Computed values

| Formula | Space group | Functional | Remark | Result |
|---|---|---|---|---|
| Pb₂HfNbO₆ | P4/mmm | PBE | - | density 9.284 g/cm³; avg. NN distance rNN 2.214 Å; lattice constant a 5.825 Å; unit-cell edge length c 4.121 Å; ⟨dNN⟩ (Nb site, 6-fold coordination) 2.038 Å |
| AuFeC₂O₆ | R3̄ | WC | not the ground state; doubtful: it includes the strain energy of another functional's geometry | formation energy per atom -0.98 eV atom⁻¹ |